## HfFeZn2Ag2 (P-4m2), 2 + 2 superlattice
PBEsol+DMFT results
largest screened d-shell local moment in the paramagnetic phase: 1.946 μ_B
highest instantaneous on-site magnetic moment of the d electrons: 2.386 μ_B
m*/m_band: 4.123

## LaPrCu2O6 (R32), 1 + 1 superlattice
PBEsol+DMFT results
largest screened d-shell local moment in the paramagnetic phase: 0.104 μ_B
highest instantaneous on-site magnetic moment of the d electrons: 0.940 μ_B
m*/m_band: 1.315

## CoNi₃Se₂S₂ (Cmm2), 1 + 1 superlattice
PBEsol+DMFT results
largest screened d-shell local moment in the paramagnetic phase: 0.435 μ_B
highest instantaneous on-site magnetic moment of the d electrons: 1.548 μ_B
m*/m_band: 1.441

## Ti₂AlInN (P2/c), 2 + 2 superlattice
PBEsol+DMFT results
largest screened d-shell local moment in the paramagnetic phase: 0.120 μ_B
highest instantaneous on-site magnetic moment of the d electrons: 1.559 μ_B
m*/m_band: 1.158

## Ti3Sn (Pm-3n)
PBEsol+DMFT results
largest screened d-shell local moment in the paramagnetic phase: 0.335 μ_B
highest instantaneous on-site magnetic moment of the d electrons: 1.698 μ_B
m*/m_band: 1.348

## B2 HfRu (Pm-3m)
PBEsol+DMFT results
largest screened d-shell local moment in the paramagnetic phase: 0.034 μ_B
highest instantaneous on-site magnetic moment of the d electrons: 1.452 μ_B
m*/m_band: 1.051

## LaRuAl₃ (Pm-3m)
PBEsol+DMFT results
largest screened d-shell local moment in the paramagnetic phase: 0.000 μ_B
highest instantaneous on-site magnetic moment of the d electrons: 1.306 μ_B
m*/m_band: 1.040

## MoTaO4 (P2/m)
PBEsol+DMFT results
largest screened d-shell local moment in the paramagnetic phase: 2.693 μ_B
highest instantaneous on-site magnetic moment of the d electrons: 2.885 μ_B

## Ni₂SnTe₂, 2D sheet, two layers, turned 180°, Te over Ni
PBEsol+DMFT results
largest screened d-shell local moment in the paramagnetic phase: 0.050 μ_B
highest instantaneous on-site magnetic moment of the d electrons: 0.976 μ_B
m*/m_band: 1.170

## Ti₂AlO (P6₃/mmc)
PBEsol+DMFT results
largest screened d-shell local moment in the paramagnetic phase: 0.171 μ_B
highest instantaneous on-site magnetic moment of the d electrons: 1.604 μ_B
m*/m_band: 1.253

## NbP₂ (C2/m)
PBEsol+DMFT results
largest screened d-shell local moment in the paramagnetic phase: 0.000 μ_B
highest instantaneous on-site magnetic moment of the d electrons: 1.696 μ_B
m*/m_band: 1.045

## HfTiGe4 (Amm2)
PBEsol+DMFT results
largest screened d-shell local moment in the paramagnetic phase: 0.068 μ_B
highest instantaneous on-site magnetic moment of the d electrons: 1.628 μ_B
m*/m_band: 1.070

## TiCoB₃ (Cmcm)
PBEsol+DMFT results
largest screened d-shell local moment in the paramagnetic phase: 0.093 μ_B
highest instantaneous on-site magnetic moment of the d electrons: 1.556 μ_B
m*/m_band: 1.198

## Ti5V (P-62m)
PBEsol+DMFT results
largest screened d-shell local moment in the paramagnetic phase: 0.546 μ_B
highest instantaneous on-site magnetic moment of the d electrons: 2.075 μ_B
m*/m_band: 1.293

## Nb₂WAl (P4/mmm)
PBEsol+DMFT results
largest screened d-shell local moment in the paramagnetic phase: 0.129 μ_B
highest instantaneous on-site magnetic moment of the d electrons: 1.733 μ_B
m*/m_band: 1.089

## ordered Fe₂In₀.₅Ga₀.₅ (P-3m1), 2 + 2 superlattice
PBEsol+DMFT results
largest screened d-shell local moment in the paramagnetic phase: 1.991 μ_B
highest instantaneous on-site magnetic moment of the d electrons: 2.403 μ_B

## VWO₄ (Pmn2₁), 2 + 2 superlattice
PBEsol+DMFT results
largest screened d-shell local moment in the paramagnetic phase: 1.862 μ_B
highest instantaneous on-site magnetic moment of the d electrons: 2.181 μ_B

## Ti₂W₄MnCo (P-4m2), 1 + 1 superlattice
PBEsol+DMFT results
largest screened d-shell local moment in the paramagnetic phase: 0.411 μ_B
highest instantaneous on-site magnetic moment of the d electrons: 1.914 μ_B
m*/m_band: 1.273

## Nb3In (Pm-3n)
PBEsol+DMFT results
largest screened d-shell local moment in the paramagnetic phase: 0.220 μ_B
highest instantaneous on-site magnetic moment of the d electrons: 1.755 μ_B
m*/m_band: 1.152

## ordered Ta₀.₅Nb₀.₅Te₂ (P3m1), 2 + 2 superlattice
PBEsol+DMFT results
largest screened d-shell local moment in the paramagnetic phase: 0.315 μ_B
highest instantaneous on-site magnetic moment of the d electrons: 1.761 μ_B
m*/m_band: 1.099

## Nb₆TlIn (Pm-3), 1 + 1 superlattice
PBEsol+DMFT results
largest screened d-shell local moment in the paramagnetic phase: 0.215 μ_B
highest instantaneous on-site magnetic moment of the d electrons: 1.756 μ_B
m*/m_band: 1.153

## MnSnNi6 (P4/mmm), 1 + 1 superlattice
PBEsol+DMFT results
largest screened d-shell local moment in the paramagnetic phase: 3.369 μ_B
highest instantaneous on-site magnetic moment of the d electrons: 3.569 μ_B

## SrMgCoGa₂ (P4/mmm)
PBEsol+DMFT results
largest screened d-shell local moment in the paramagnetic phase: 0.191 μ_B
highest instantaneous on-site magnetic moment of the d electrons: 1.328 μ_B
m*/m_band: 1.182

## Cr₂TiTe₂Se₂ (P2₁/m), 2 + 2 superlattice
PBEsol+DMFT results
largest screened d-shell local moment in the paramagnetic phase: 3.879 μ_B
highest instantaneous on-site magnetic moment of the d electrons: 4.025 μ_B